DFT results

Compound & Symmetry & Case & Theory & Remark & Result \\
\hline
alpha-quartz SiO2 & P3221 & Ge on Si's site next to N on O's site, charge +1, C1 symmetry & r²SCAN & - & length of the defect's N-Si bond 1.795 Å; net integrated spin magnetization 2 μ_B \\
InGaZnO$_{4}$ (amorphous, quench rate = 3 K/ps) & - & O atom (bonded to 2 In, 1 Ga and 1 Zn; 2.89 Å from the defect) at interstitial H (charge -1; as H on metal; nearest metals Zn at 1.5 Å, Ga at 2.5 Å, Ga at 2.7 Å, In at 2.9 Å and Ga at 3.0 Å) & HSE06 on r²SCAN geometries & such values missed their lab check; a learned potential made the glass; usually not the lowest form at this charge; includes a lasting rearrangement of the glass & nuclear quadrupole coupling constant C_Q of ¹⁷O 2.98 MHz \\